{"formula": "PdSeS", "sg": "No. 198", "xc": "PBE", "remark": "doubtful: the cell and its end members may not have kept one structure", "ΔE_mix vs. Pa-3 PdSe2 and Pa-3 PdS2 [meV atom⁻¹]": 16.71}